Calculated properties

With r2SCAN+U, we obtain for Li3UF6 (P4/nmm) a shear modulus G of 37 GPa and an elastic modulus of 95 GPa.
Calculations on YAuO2 (P2/c) with r²SCAN yield a shear modulus G of 46 GPa and an elastic modulus of 122 GPa.
Calculations on PbPtS (P213) with r²SCAN yield a shear modulus G of 54 GPa and an elastic modulus of 140 GPa.
With r²SCAN, we obtain for IrOs2Te6 (Pbca) a shear modulus G of 89 GPa and an elastic modulus of 218 GPa.
With r2SCAN+U, we obtain for calcium pyrovanadate (P21/c) a shear modulus G of 28 GPa and an elastic modulus of 75 GPa.
Calculations on orthorhombic zinc tantalate with r²SCAN yield a shear modulus G of 71 GPa and an elastic modulus of 189 GPa.
With r²SCAN, we obtain for TiTaNb2C2N2 (R-3m) a shear modulus G of 197 GPa and an elastic modulus of 488 GPa.
Calculations on Mo2SiAs (P-6m2) with GGA-PBEsol yield a shear modulus G of 120 GPa and an elastic modulus of 301 GPa.
With r2SCAN+U, we obtain for Be3FeO4 (P-43m) a shear modulus G of 74 GPa and an elastic modulus of 197 GPa.
With r²SCAN, we obtain for thoreaulite (SnTa2O6) a shear modulus G of 71 GPa and an elastic modulus of 180 GPa.
With r2SCAN+U, we obtain for tetragonal spinel magnesium manganite a shear modulus G of 61 GPa and an elastic modulus of 161 GPa.
Calculations on ScHf2Ir2PtSnBiTe (Imm2) with r²SCAN yield a shear modulus G of 63 GPa and an elastic modulus of 164 GPa.
With r²SCAN, we obtain for Pt3Ge2 (Cmcm) a shear modulus G of 54 GPa and an elastic modulus of 149 GPa.
Calculations on InGaHf2N2Cl2 (P-3) with r2SCAN+rVV10 yield a shear modulus G of 13 GPa and an elastic modulus of 36 GPa.
Calculations on ZrTiV2O6 (R3) with r2SCAN+U yield a shear modulus G of 76 GPa and an elastic modulus of 199 GPa.
Calculations on Li2IrAs (F-43m) with r²SCAN yield a shear modulus G of 33 GPa and an elastic modulus of 91 GPa.
With r²SCAN, we obtain for CuBe3AlO5 (R3m) a shear modulus G of 126 GPa and an elastic modulus of 314 GPa.
Calculations on TlHg2Cl5 (P21/m) with r2SCAN+rVV10 yield a shear modulus G of 6 GPa and an elastic modulus of 15 GPa.
Calculations on CuBe2CoO4 (I-4) with r2SCAN+U yield a shear modulus G of 83 GPa and an elastic modulus of 216 GPa.
Calculations on Ni6SiO8 (Fm-3m) with r2SCAN+U yield a shear modulus G of 106 GPa and an elastic modulus of 269 GPa.
Calculations on tristrontium tungstate (P21/c) with r²SCAN yield a shear modulus G of 54 GPa and an elastic modulus of 140 GPa.
With r²SCAN, we obtain for ZnBeS2 (P-4m2) a shear modulus G of 49 GPa and an elastic modulus of 123 GPa.
Calculations on WPt (Pmma) with r2SCAN+rVV10 yield a shear modulus G of 165 GPa and an elastic modulus of 426 GPa.
With r²SCAN, we obtain for cubic perovskite cesium magnesium fluoride a shear modulus G of 43 GPa and an elastic modulus of 107 GPa.